First-principles data

- YMnAu4 [P4/mmm]: r2SCAN + spin-orbit coupling magnetic anisotropy constant K -0.11 MJ/m³, E_MCA -0.075 meV per magnetic atom
- V2Te3 [C2/m]: r2SCAN + spin-orbit coupling magnetic anisotropy constant K 0.99 MJ/m³, E_MCA 0.40 meV per magnetic atom